Simulation summary

crystal	symmetry	case	functional	surface energy [J/m2]
Au2Al3Pb	P-3m1	(0001) surface	r2SCAN	0.24
MgAs2O6	P-31m, no. 162	(11-22) facet	r2SCAN	1.14